1. Lu₃Cu₄Si₄ (Immm, orthorhombic), structure optimized with r2SCAN, axes chosen so that c > b > a: r2SCAN + Boltzmann transport with a constant mean free path (remark: this method missed its lab check; so anisotropic that a polycrystal's value can lie far from the mean) apparent carrier density from the size of the mean Hall coefficient at 295 K 0.871 ×10²² cm⁻³, Hall mobility at 295 K per nm of mean free path 2.57 cm²/(V s)